Calculated properties

compound	system	functional	remark	result
gas-phase reaction RhCl2 → RhCl + Cl	-	a collision-limit estimate on ωB97M(2)//PBE0-D3(BJ)	not checked against measurements; spin-orbit coupling is treated only roughly	log10 of an upper bound on the high-pressure rate constant in s⁻¹ (200 °C) -17.9; log10 of an upper bound on the high-pressure rate constant in s⁻¹ (300 °C) -11.9; log10 of an upper bound on the high-pressure rate constant in s⁻¹ (400 °C) -7.7
gas-phase reaction Sc(NMe2)3 → Sc(NMe2)2 + NMe2	-	a collision-limit estimate on ωB97M(2)//PBE0-D3(BJ)	not checked against measurements	log10 of an upper bound on the high-pressure rate constant in s⁻¹ (200 °C) -19.8; log10 of an upper bound on the high-pressure rate constant in s⁻¹ (300 °C) -12.9; log10 of an upper bound on the high-pressure rate constant in s⁻¹ (400 °C) -8.0
gas-phase reaction Y(NCO)3 → Y(NCO)2 + NCO	-	a collision-limit estimate on ωB97M(2)//PBE0-D3(BJ)	not checked against measurements	log10 of an upper bound on the high-pressure rate constant in s⁻¹ (200 °C) -37.5; log10 of an upper bound on the high-pressure rate constant in s⁻¹ (300 °C) -27.7; log10 of an upper bound on the high-pressure rate constant in s⁻¹ (400 °C) -20.7
gas-phase reaction MnCl(CO)5 → Mn(CO)5 + Cl	-	a collision-limit estimate on PBE0-D3(BJ)	not checked against measurements	log10 of an upper bound on the high-pressure rate constant in s⁻¹ (200 °C) -15.8; log10 of an upper bound on the high-pressure rate constant in s⁻¹ (300 °C) -10.0; log10 of an upper bound on the high-pressure rate constant in s⁻¹ (400 °C) -6.0
gas-phase reaction Ta(NEt)(OH)3 → Ta(NEt)(OH)2 + OH	-	a collision-limit estimate on ωB97M-V//PBE0-D3(BJ)	not checked against measurements	log10 of an upper bound on the high-pressure rate constant in s⁻¹ (200 °C) -38.4; log10 of an upper bound on the high-pressure rate constant in s⁻¹ (300 °C) -28.5; log10 of an upper bound on the high-pressure rate constant in s⁻¹ (400 °C) -21.6
gas-phase reaction HfCp(NMe2)3 → Hf(NMe2)3 + Cp	-	a collision-limit estimate on CCSD(T)//PBE0-D3(BJ)	not checked against measurements	log10 of an upper bound on the high-pressure rate constant in s⁻¹ (200 °C) -26.4; log10 of an upper bound on the high-pressure rate constant in s⁻¹ (300 °C) -18.3; log10 of an upper bound on the high-pressure rate constant in s⁻¹ (400 °C) -12.6
gas-phase reaction SiF(NMe2)3 → Si(NMe2)3 + F	-	a collision-limit estimate on ωB97M-V//PBE0-D3(BJ)	not checked against measurements	log10 of an upper bound on the high-pressure rate constant in s⁻¹ (200 °C) -57.8; log10 of an upper bound on the high-pressure rate constant in s⁻¹ (300 °C) -44.6; log10 of an upper bound on the high-pressure rate constant in s⁻¹ (400 °C) -35.4
gas-phase reaction [Lu(NMe2)3]2 → 2 Lu(NMe2)3	-	a collision-limit estimate on PBE0-D3(BJ)	not checked against measurements	log10 of an upper bound on the high-pressure rate constant in s⁻¹ (200 °C) -10.3; log10 of an upper bound on the high-pressure rate constant in s⁻¹ (300 °C) -5.1; log10 of an upper bound on the high-pressure rate constant in s⁻¹ (400 °C) -1.4
gas-phase reaction PbI2 → PbI + I	-	a collision-limit estimate on PBE0-D3(BJ)	not checked against measurements; spin-orbit coupling is treated only roughly	log10 of an upper bound on the high-pressure rate constant in s⁻¹ (200 °C) -8.8; log10 of an upper bound on the high-pressure rate constant in s⁻¹ (300 °C) -4.6; log10 of an upper bound on the high-pressure rate constant in s⁻¹ (400 °C) -1.6
the gas-phase reaction SiH3(NiPr2) → SiH2(NiPr2) + H	-	a collision-limit estimate on PBE0-D3(BJ)	not checked against measurements	log10 of an upper bound on the high-pressure rate constant in s⁻¹ (200 °C) -22.0; log10 of an upper bound on the high-pressure rate constant in s⁻¹ (300 °C) -15.2; log10 of an upper bound on the high-pressure rate constant in s⁻¹ (400 °C) -10.4
the gas-phase reaction InH2(iBu) → InH2 + iBu	-	a collision-limit estimate on CCSD(T)//PBE0-D3(BJ)	not checked against measurements	log10 of an upper bound on the high-pressure rate constant in s⁻¹ (200 °C) -9.6; log10 of an upper bound on the high-pressure rate constant in s⁻¹ (300 °C) -4.6; log10 of an upper bound on the high-pressure rate constant in s⁻¹ (400 °C) -1.1
the gas-phase reaction RhCp(C2Me2)(CO) → RhCp(C2Me2) + CO	C2Me2: 2-butyne	a collision-limit estimate on CCSD(T)//PBE0-D3(BJ)	not checked against measurements	log10 of an upper bound on the high-pressure rate constant in s⁻¹ (200 °C) 4.9; log10 of an upper bound on the high-pressure rate constant in s⁻¹ (300 °C) 7.1; log10 of an upper bound on the high-pressure rate constant in s⁻¹ (400 °C) 8.6
the gas-phase reaction Si(tBu)(OMe)3 → Si(OMe)3 + tBu	-	a collision-limit estimate on CCSD(T)//PBE0-D3(BJ)	not checked against measurements	log10 of an upper bound on the high-pressure rate constant in s⁻¹ (200 °C) -20.2; log10 of an upper bound on the high-pressure rate constant in s⁻¹ (300 °C) -13.1; log10 of an upper bound on the high-pressure rate constant in s⁻¹ (400 °C) -8.2
gas-phase reaction Ag(hfac)(NH3) → Ag(hfac) + NH3	hfac: hexafluoroacetylacetonato	a collision-limit estimate on ωB97M(2)//PBE0-D3(BJ)	not checked against measurements	log10 of an upper bound on the high-pressure rate constant in s⁻¹ (200 °C) 4.8; log10 of an upper bound on the high-pressure rate constant in s⁻¹ (300 °C) 6.9; log10 of an upper bound on the high-pressure rate constant in s⁻¹ (400 °C) 8.4
gas-phase reaction TaCl4(OiPr) → TaCl3(OiPr) + Cl	-	a collision-limit estimate on CCSD(T)//PBE0-D3(BJ)	not checked against measurements	log10 of an upper bound on the high-pressure rate constant in s⁻¹ (200 °C) -23.9; log10 of an upper bound on the high-pressure rate constant in s⁻¹ (300 °C) -16.7; log10 of an upper bound on the high-pressure rate constant in s⁻¹ (400 °C) -11.6
gas-phase reaction WF6(NH3) → WF6 + NH3	-	a collision-limit estimate on r2SCAN-D4//PBE0-D3(BJ)	not checked against measurements	log10 of an upper bound on the high-pressure rate constant in s⁻¹ (200 °C) 11.9; log10 of an upper bound on the high-pressure rate constant in s⁻¹ (300 °C) 12.8
gas-phase reaction [Sc(SiH3)3]2 → 2 Sc(SiH3)3	-	a collision-limit estimate on r2SCAN-D4//PBE0-D3(BJ)	not checked against measurements	log10 of an upper bound on the high-pressure rate constant in s⁻¹ (200 °C) -16.6; log10 of an upper bound on the high-pressure rate constant in s⁻¹ (300 °C) -9.7; log10 of an upper bound on the high-pressure rate constant in s⁻¹ (400 °C) -4.8
the gas-phase reaction SnH2I2 → SnHI2 + H	-	a collision-limit estimate on ωB97M-V//PBE0-D3(BJ)	not checked against measurements	log10 of an upper bound on the high-pressure rate constant in s⁻¹ (200 °C) -14.7; log10 of an upper bound on the high-pressure rate constant in s⁻¹ (300 °C) -9.2; log10 of an upper bound on the high-pressure rate constant in s⁻¹ (400 °C) -5.3
gas-phase reaction AlMe(OH)2 → AlMe(OH) + OH	-	a collision-limit estimate on ωB97M-V//PBE0-D3(BJ)	not checked against measurements	log10 of an upper bound on the high-pressure rate constant in s⁻¹ (200 °C) -42.1; log10 of an upper bound on the high-pressure rate constant in s⁻¹ (300 °C) -31.6; log10 of an upper bound on the high-pressure rate constant in s⁻¹ (400 °C) -24.3
the gas-phase reaction B(GeH3)Cl2 → BCl2 + GeH3	-	a collision-limit estimate on PBE0-D3(BJ)	not checked against measurements	log10 of an upper bound on the high-pressure rate constant in s⁻¹ (200 °C) -18.5; log10 of an upper bound on the high-pressure rate constant in s⁻¹ (300 °C) -12.2; log10 of an upper bound on the high-pressure rate constant in s⁻¹ (400 °C) -7.8
gas-phase reaction TiCl(OMe)3 → TiCl(OMe)2 + OMe	-	a collision-limit estimate on PBE0-D3(BJ)	not checked against measurements	log10 of an upper bound on the high-pressure rate constant in s⁻¹ (200 °C) -21.4; log10 of an upper bound on the high-pressure rate constant in s⁻¹ (300 °C) -14.2; log10 of an upper bound on the high-pressure rate constant in s⁻¹ (400 °C) -9.1
the gas-phase reaction MnI3 → MnI2 + I	-	a collision-limit estimate on ωB97M-V//PBE0-D3(BJ)	not checked against measurements; spin-contaminated	log10 of an upper bound on the high-pressure rate constant in s⁻¹ (200 °C) 7.3; log10 of an upper bound on the high-pressure rate constant in s⁻¹ (300 °C) 8.6; log10 of an upper bound on the high-pressure rate constant in s⁻¹ (400 °C) 9.6
the gas-phase reaction CrF3 → CrF2 + F	-	a collision-limit estimate on PBE0-D3(BJ)	not checked against measurements	log10 of an upper bound on the high-pressure rate constant in s⁻¹ (200 °C) -31.7; log10 of an upper bound on the high-pressure rate constant in s⁻¹ (300 °C) -23.2; log10 of an upper bound on the high-pressure rate constant in s⁻¹ (400 °C) -17.2
the gas-phase reaction Hf(NMe2)(OMe)3 → Hf(OMe)3 + NMe2	-	a collision-limit estimate on ωB97M(2)//PBE0-D3(BJ)	not checked against measurements	log10 of an upper bound on the high-pressure rate constant in s⁻¹ (200 °C) -21.1; log10 of an upper bound on the high-pressure rate constant in s⁻¹ (300 °C) -13.8; log10 of an upper bound on the high-pressure rate constant in s⁻¹ (400 °C) -8.7